Calculations on the bcc W(211) surface with DFT-PBE yield a surface formation energy of 3.43 J m-2. Experiment gives W (Im-3m) a mean surface energy of 2.9 J/m².
With r2SCAN+rVV10, we obtain for the Yb$_3$GeO(001) surface (Pnma) a surface formation energy of 1.03 J m-2.
With DFT-PBE, we obtain for the BaMo$_4$P$_4$(110) surface (Cmmm) a surface formation energy of 0.60 J m-2.
Calculations on the Pd$_4$PbGeAs$_2$(121) surface (Imm2) with r2SCAN+rVV10 yield a surface formation energy of 1.08 J m-2.
With DFT (r2SCAN), we obtain for the CoAl$_3$O$_6$(100) surface (P2) (without spin polarization) a surface formation energy of 1.92 J m-2.
Calculations on the α-Sn(311) surface with DFT-PBE yield a surface formation energy of 0.59 J m-2. In experiments on Sn (I41/amd), the mean surface energy is 0.685 J/m² (at the melting point).
Calculations on the (11-20) surface of Pt2In3 (P-3m1) with r2SCAN+rVV10 yield a surface formation energy of 1.19 J m-2.
Calculations on the (110) surface of ZnO (F-43m) with r2SCAN+rVV10 yield a surface formation energy of 1.35 J m-2.
With DFT (r2SCAN), we obtain for the 3R-CuRhO$_2$(01$\bar{1}$2) surface a surface formation energy of 1.16 J m-2.
With DFT (r2SCAN), we obtain for the Ca$_2$NdMg$_4$Ge$_4$(001) surface (C2/m) a surface formation energy of 0.68 J m-2.
Calculations on the InZrTe$_2$(01$\bar{1}$2) surface (R3m) with r2SCAN+rVV10 yield a surface formation energy of 0.44 J m-2.
Calculations on the Rb$_2$Zn$_3$O$_4$(001) surface (Ibam) with r2SCAN+rVV10 yield a surface formation energy of 0.59 J m-2.